Simulation summary

When KTlGe (space group P-6m2) is calculated with r2SCAN meta-GGA, the mean atomic volume is 33.5 Å³ per atom.

When Bi2Sb2SeSTe4 (space group P2/m) is calculated with SCAN+rVV10, the E_form is -0.19 eV per atom.

When LaAlB2O6 (space group R-3) is calculated with r²SCAN+D3(BJ)-ATM, the E_form is -3.17 eV per atom.

We ran PBEsol+DMFT on Rh2CdCu3 (space group Cmmm) (on the lattice of Rh2CdZn3) and found that its long-time d-shell moment in the paramagnet (maximum over sites) is 0.218 Bohr magnetons, its maximum equal-time d-shell moment is 1.166 Bohr magnetons and its quasiparticle mass enhancement 1/Z is 1.270.

We ran PET-MAD-S 1.6 (machine-learned potential) on TiAuAl (space group F-43m) and found that its mean atomic volume is 18.7 Å³ per atom.

We ran r2SCAN meta-GGA on InAl2N3 (space group P-3m1) (+3% uniaxial strain along [1-100]) (remark: without LO-TO splitting) and found that its highest Γ-point phonon frequency is 719 1/cm.

We ran MS-PBEl on NiSnSb (space group Pmn21) (remark: doubtful: it includes the strain energy of another functional's geometry) and found that its E_form is -0.22 eV per atom.

When Ni2PdSn (space group P63/mmc) is calculated with DFT (PBEsol), the E_form is -0.17 eV per atom.

We ran r2SCAN meta-GGA on BaLa2O2 (space group I4/mmm) (remark: without LO-TO splitting) and found that its highest Γ-point phonon frequency is 372 1/cm.

We ran PET-OMAD-S (machine-learned potential) on CaS3 (space group Aea2) (remark: without LO-TO splitting) and found that its highest Γ-point phonon frequency is 476 1/cm.

We ran MACE-MPA-0 (machine-learned potential) on Sr2AgAuAsPO8 (space group Amm2) and found that its shear modulus (VRH average) is 28.44 GPa, its polycrystalline Young's modulus (Hill) is 76.42 GPa, its max. Γ phonon freq. (computed cell) is 907.9 1/cm, its Sr2Ag2AsPO8–Sr2Au2AsPO8 mixing energy (Amm2 endmembers as reference) is 5.5 meV atom⁻¹, its Poisson's ratio (Voigt–Reuss–Hill average) is 0.344 and its longitudinal sound velocity vl (polycrystalline) is 4.644 km/s.

When Hf2N2S (space group I4/mmm) is calculated with WC, the calculated band gap is 1.41 eV.

We ran r2SCAN meta-GGA on BaAgSeF (space group P4/nmm) (remark: without LO-TO splitting) and found that its highest Γ-point phonon frequency is 268 1/cm.

We ran DFT (PBEsol) on SrMoF6 (space group P312) ((11-20)-plane biaxial strain: +1.6%, cell clamped out of plane) and found that its calculated band gap is 0.00 eV.

We ran B3LYP on InGa4AlP6 (space group P3m1) and found that its calculated band gap is 2.25 eV.

When CaPdNiP2 (space group F222) is calculated with PET-OMat-S (machine-learned potential), the mean atomic volume is 15.7 Å³ per atom.

When HgI2Cl (space group P1) is calculated with PET-MAD-S 1.6+D3(BJ) (machine-learned potential), the shear modulus (VRH average) is 4.53 GPa, the polycrystalline Young's modulus (Hill) is 11.78 GPa and the Poisson's ratio (Voigt–Reuss–Hill average) is 0.301.

We ran DFT (PBEsol) on CoPt3Si8 (space group Cmmm) and found that its lowest Γ-point phonon frequency excluding acoustic modes (imaginary reported as negative) is 60.10 1/cm, its λ is 0.226 and its 300 K electron mean free path is 19.00 nm.

We ran r²SCAN+D4 on Sb4O4SeS (space group Pm) (remark: doubtful: the cell and its end members may not have kept one structure) and found that its Sb2O2S–Sb2O2Se mixing energy (P21/m endmembers as reference) is 0.739 meV atom⁻¹.

We ran LDA (VWN) on ZrNi2Si2 (space group I4/mmm) (at 7.5 GPa) and found that its calculated band gap is 0.00 eV.

We ran DFT (PBEsol) on Mg7ZnO8 (space group R-3m) and found that its E_form is -2.64 eV per atom.

When IrAgCu2 (space group P2/m) is calculated with r2SCAN meta-GGA, the calculated density is 12.91 g cm⁻³, the average nearest-neighbour interatomic distance is 2.644 Å, the a-axis length is 4.600 Å, the unit-cell edge length b is 2.644 Å, the lattice parameter c is 4.864 Å and the β angle of the conventional unit cell is 111.7 °.

When Rh4Ni (space group I4/m) (at 2.5 GPa) is calculated with MACE-MPA-0 (machine-learned potential), the lowest Γ-point phonon frequency excluding acoustic modes (imaginary reported as negative) is 134.1 1/cm.

We ran r2SCAN meta-GGA on BiInS3 (space group P21/m) and found that its static k value is 37.0.